compound & space group & system & theory & remark & result \\
\hline
Mg$_{2}$RhAu & Fm$\bar{3}$m, No. 225 & (110) slab, 4.5 Å slab & PBEsol+DMFT & - & maximum PM-phase persistent d-shell moment 0.035 μ_B; largest instantaneous d-electron local moment 0.929 μ_B; quasiparticle mass enhancement 1.064 \\
CrMnRu$_{2}$ & C2/m, No. 12 & - & PBEsol+DMFT & - & maximum PM-phase persistent d-shell moment 3.107 μ_B; largest instantaneous d-electron local moment 3.391 μ_B \\
RhCo2Pt & P4/mmm & neutral Pt vacancy, 32-atom cell & PBEsol+DMFT & - & maximum PM-phase persistent d-shell moment 1.311 μ_B; largest instantaneous d-electron local moment 1.833 μ_B \\
RhNi4Cu4 & I4/mmm & (001) surface, 5.3 Å film & PBEsol+DMFT & - & maximum PM-phase persistent d-shell moment 0.663 μ_B; largest instantaneous d-electron local moment 1.182 μ_B; quasiparticle mass enhancement 2.809 \\
roquesite (CuInS$_{2}$) & - & $\mathrm{Cr_{In}}$, site fraction 1/8 & PBEsol+DMFT & - & maximum PM-phase persistent d-shell moment 3.891 μ_B; largest instantaneous d-electron local moment 4.042 μ_B \\
NiSe2 & I41/amd & - & PBEsol+DMFT & - & maximum PM-phase persistent d-shell moment 0.057 μ_B; largest instantaneous d-electron local moment 1.095 μ_B; quasiparticle mass enhancement 1.104 \\
Pt$_{5}$PdCu$_{6}$ & P2/m, No. 10 & (001) slab, 6.5 Å slab & PBEsol+DMFT & - & maximum PM-phase persistent d-shell moment 0.042 μ_B; largest instantaneous d-electron local moment 0.655 μ_B; quasiparticle mass enhancement 1.005 \\
Cr$_{4}$FeIr$_{4}$ & Imm2, No. 44 & - & PBEsol+DMFT & - & maximum PM-phase persistent d-shell moment 0.730 μ_B; largest instantaneous d-electron local moment 2.154 μ_B; quasiparticle mass enhancement 1.517 \\
V$_{3}$As$_{2}$ & P4/m, No. 83 & $\mathrm{Ga_{As}}$ (8-fold site), site fraction 1/16 & PBEsol+DMFT & - & maximum PM-phase persistent d-shell moment 1.866 μ_B; largest instantaneous d-electron local moment 2.507 μ_B \\
Co$_{4}$Pt$_{3}$Pd & P4/mmm, No. 123 & $\mathrm{Fe_{Pt}}$ (site 2 of 2), doped with 16.7% iron & PBEsol+DMFT & - & maximum PM-phase persistent d-shell moment 2.641 μ_B; largest instantaneous d-electron local moment 2.855 μ_B \\
FeGa & R-3m & - & PBEsol+DMFT & - & maximum PM-phase persistent d-shell moment 1.430 μ_B; largest instantaneous d-electron local moment 2.127 μ_B \\
Fe$_{2}$Pt$_{3}$Ni$_{3}$ & Pmmm, No. 47 & - & PBEsol+DMFT & - & maximum PM-phase persistent d-shell moment 2.749 μ_B; largest instantaneous d-electron local moment 2.922 μ_B \\
NbP$_{2}$ & P$\bar{1}$, No. 2 & - & PBEsol+DMFT & - & maximum PM-phase persistent d-shell moment 0.000 μ_B; largest instantaneous d-electron local moment 1.695 μ_B; quasiparticle mass enhancement 1.046 \\
Ba$_{3}$SiO$_{5}$ & I4/mcm, No. 140 & $\mathrm{Cu_{Si}}$, site fraction 1/4 & PBEsol+DMFT & - & maximum PM-phase persistent d-shell moment 0.006 μ_B; largest instantaneous d-electron local moment 0.123 μ_B \\
La$_{2}$Pd$_{4}$InGe$_{3}$ & P$\bar{4}$m2, No. 115 & - & PBEsol+DMFT & - & maximum PM-phase persistent d-shell moment 0.018 μ_B; largest instantaneous d-electron local moment 0.770 μ_B \\
Rb$_{3}$Mn$_{2}$Br$_{7}$ & I4/mmm, No. 139 & - & PBEsol+DMFT & not the ground state & maximum PM-phase persistent d-shell moment 4.862 μ_B; largest instantaneous d-electron local moment 4.876 μ_B \\